First-principles data

At the r²SCAN+U+rVV10 level, RbCaFe₂I₈ (space group P1, triclinic) shows a computed energy band gap of 0.83 eV.
At the HSE06 level, Rb₂PaBr₂Cl₄ (space group I4/mmm, tetragonal) shows a computed energy band gap of 3.34 eV.
According to HSE06, Cs2AlF5 (space group Pmn21) has a computed energy band gap of 8.08 eV.
According to HSE06, Cs2(O2)Br (space group C2/m) has a computed energy band gap of 2.74 eV.
At the HSE06 level, WO₂F (space group Pc, monoclinic) shows a computed energy band gap of 0.29 eV.
According to HSE06, pentavanadium octasulfide (space group P312, trigonal) has a computed energy band gap of 0.00 eV.
At the HSE06 level, Rb2LaReN4 (space group I-4) shows a computed energy band gap of 2.88 eV.
According to r2SCAN, Sc₂Mn₂Co₁₅ (space group R3̄m, rhombohedral) has a computed energy band gap of 0.00 eV.
At the HSE06 level, Ba7AgGa5Se15 (space group P31c) shows a computed energy band gap of 3.04 eV.
According to HSE06, Y₂RuSi₂ (space group C2/m, monoclinic) has a computed energy band gap of 0.00 eV.
At the r2SCAN level, La12Ru2Pt5 (space group C2/m) shows a computed energy band gap of 0.00 eV.
At the r2SCAN level, SrCuGa₄ (space group Cmcm, orthorhombic) shows a computed energy band gap of 0.00 eV.